| Compound | Symmetry | Method | Remark | Binding energy E$_{b}$ of the lowest-energy direct exciton [eV] | n at 589 nm including e–h interaction |
|---|---|---|---|---|---|
| AgLaCdF$_{6}$ | P$\bar{6}$, hexagonal | HSE06+BSE | doubtful | 1.313 | 1.656 |